Calculated properties

ωB97X-D3(BJ) predicts that the reactant complex of the gas-phase oxygen transfer Ru(chd)(CO)2 + N2O → RuO(chd)(CO)2 + N2 (singlet; chd: 1,3-cyclohexadiene) has a nitrogen–oxygen distance for the bond that the reaction cleaves of 1.18 Å, a Mayer bond order of the reaction's scissile N–O bond of 1.85, a distance between the Ru and O atoms that become bonded in the reaction of 4.43 Å and a Mayer bond order of the Ru–O bond formed in the reaction of 0.00.
ωB97X-D3(BJ) predicts that the reactant complex of the gas-phase oxygen transfer Ru(C6H6) + N2O → RuO(C6H6) + N2 (triplet multiplicity) has a nitrogen–oxygen distance for the bond that the reaction cleaves of 1.35 Å, a Mayer bond order of the reaction's scissile N–O bond of 1.08, a distance between the Ru and O atoms that become bonded in the reaction of 2.07 Å and a Mayer bond order of the Ru–O bond formed in the reaction of 0.49.
PBE0-D3(BJ) predicts that gaseous NO has a d(N-O) of 1.14 Å.
ωB97X-D3(BJ) predicts that the transition state of the gas-phase oxygen transfer Co(CO)2(NO) + N2O → CoO(CO)2(NO) + N2 (S = 1 pathway, step 1 of 2) (remark: spin-contaminated) has a nitrogen–oxygen distance for the bond that the reaction cleaves of 1.34 Å, a Mayer bond order of the reaction's scissile N–O bond of 1.07, a distance between the Co and O atoms that become bonded in the reaction of 1.99 Å and a Mayer bond order of the Co–O bond formed in the reaction of 0.53.
ωB97X-D3(BJ) predicts that the bimolecular gas-phase O-transfer step from RhCl₃ + N₂O to RhOCl₃ + N₂ has a length of the reacting N–O bond in the second reactant of 1.18 Å, a Mayer's bond order for the reacting nitrogen-oxygen bond in the second-listed reactant of 1.74 and a partial atomic charge (Hirshfeld) on the reacting nitrogen of the second reactant of 0.22 e.
DFT-r2SCAN gives the interstitial-interstitial N–O complex in Al (aluminium) (Fm-3m) (108-atom host supercell) a N–O interatomic distance (most energetically favourable geometry identified) of 2.75 Å.
ωB97X-D3(BJ) gives the transition state of the gas-phase oxygen transfer RhCl(CO)2 + N2O → RhOCl(CO)2 + N2 (singlet pathway) a d(N–O) of the breaking bond of 1.69 Å, a Mayer bond order (MBO) of the N–O bond being broken of 0.45, a r(Rh–O) for the bond being formed of 1.91 Å and a Mayer bond order of the forming Rh-O bond of 0.78.
ωB97X-D3(BJ) predicts that the product complex of the gas-phase oxygen transfer CoCp(CO) + N2O → CoOCp(CO) + N2 (triplet multiplicity) has a nitrogen–oxygen distance for the bond that the reaction cleaves of 3.24 Å, a Mayer bond order of the reaction's scissile N–O bond of 0.00, a distance between the Co and O atoms that become bonded in the reaction of 1.66 Å and a Mayer bond order of the Co–O bond formed in the reaction of 1.43.
ωB97X-D3(BJ) predicts that the transition state of the gas-phase oxygen transfer Ru(C2H5)Cp(CO) + N2O → RuO(C2H5)Cp(CO) + N2 (singlet pathway) has a d(N–O) of the breaking bond of 1.49 Å, a Mayer bond order (MBO) of the N–O bond being broken of 0.75, a r(Ru–O) for the bond being formed of 1.95 Å and a Mayer bond order of the forming Ru-O bond of 0.71.